Ag5BrCl5 (C2/m) / r²SCAN / E<sub>form</sub> -0.6 eV per atom